DFT results

formula; space group; case; functional; remark; result
monoclinic CdGe₂O₅; C2/c; -; r2SCAN meta-GGA; -; static dielectric constant ε0 12.1
FrNaCuPo2; I-4m2; -; DFT (PBEsol); without LO-TO splitting; highest-frequency Γ mode without LO–TO splitting 220 cm⁻¹
rhombohedral InGaAl₃N₅; R3m; +3% biaxial strain parallel to (0001); DFT-LDA; -; calculated direct band gap 1.534 eV
triclinic Cu₄Zn₂Sn₂Se₇S; P1; -; r2SCAN meta-GGA; -; formation energy from the elements -0.48 eV atom⁻¹
HfTaMo2; Fm-3m; -; DFT (PBEsol); -; Debye temperature from elastic wave velocities 267.0 K
tetragonal Sc₃PdO; I4/mcm; -; DFT (PBEsol); -; calculated E_gap 0.00 eV
rhombohedral CdYAsSe; R3m; -; TPSS; -; calculated E_gap 1.02 eV
B2 ruthenium aluminide; Pm-3m; under uniaxial strain of -3.6% in the [001] direction, other dimensions fixed; r2SCAN+SOC; -; "in-plane ρ0 × λ (⊥ c) 5.812 10⁻¹⁶ Ω m²; bulk resistivity × MFP, c direction 5.168 10⁻¹⁶ Ω m²; energy difference ΔE with respect to the unstrained lattice 20.55 meV/atom; uniaxial stress σ (positive in tension) -14.37 GPa"
tetragonal LaMn₂AlGaGe; P4mm; -; DFT (PBEsol); -; "near-Fermi-level density of states (DOS, window half-width ≈ 0.2 eV) 0.759 states/eV per atom; spin polarization P close to the Fermi level -54.50 %; largest atomic spin magnetic moment 0.924 μB"
hexagonal Cu₅In; P-62m; -; r2SCAN meta-GGA; -; lowest optical-branch frequency at the BZ center (negative for an imaginary mode) 103.0 cm⁻¹
tetragonal Hf₃RuCd₂; P4/mmm; -; r2SCAN+D3(BJ); -; near-Fermi-level density of states (DOS, window half-width ≈ 0.2 eV) 0.620 states/eV per atom
CdZn3STe3; R3m; -; DFT-LDA; -; "stiffness matrix element C13 38.23 GPa; stiffness matrix element C33 99.63 GPa; stiffness matrix element C44 21.13 GPa; ν_VRH 0.318; longitudinal wave velocity of the polycrystalline aggregate 3.961 km s⁻¹; transverse elastic wave velocity in the polycrystal 2.045 km s⁻¹"
tetragonal Cs₂SrSnTe₄; I-42m; -; MS1; -; calculated E_gap 1.75 eV
SrAu2Sn2; P21/m; -; r2SCAN meta-GGA; -; calculated E_gap 0.00 eV
trigonal Zr₂N; P-31m; -; r2SCAN meta-GGA; -; room-temperature resistivity 124.3 μΩ cm
orthorhombic Ba₂CuNiGe₆; Amm2; at 8 GPa; r2SCAN meta-GGA; -; calculated E_gap 0.00 eV